First-principles data

According to r2SCAN on r2SCAN+rVV10 geometries, a free-standing (-101) film of 8 cation layers cut from monoclinic (P21/c) ZrO2 (with 3 HF taken up on each face per 35 Å² cell) (remark: not checked against measurements) has a specific surface energy (mean of both faces, relative to the crystal and free HF at 0 K) of -1.1 J m-2, an E − E$_{ref}$ (ref.: bulk monoclinic P21/c with isolated HF at 0 K) of -291.4 meV per cation and a reaction energy per HF taken up by the bare film (negative if exothermic) of -1.856 eV.

According to r2SCAN+rVV10, a free-standing (001) film of 6 cation layers cut from polar orthorhombic (Pca21) HfO2 (polar axis c, 1×2 cell, with 1 × (O²⁻ added on the positive face and O²⁻ taken off on the negative face) per 52 Å² cell) (remark: not checked against measurements) has a specific surface energy (mean of both faces) of 2.3 J m-2, an E − E(bulk monoclinic P21/c) of 682.1 meV per cation, a relative energy of the parent bulk polymorph, referenced to bulk monoclinic P21/c of 44.8 meV per cation and an E$_{vac}$ at the face with positive polarisation charge referenced to E$_{vac}$ at the face with negative polarisation charge of -0.53 eV.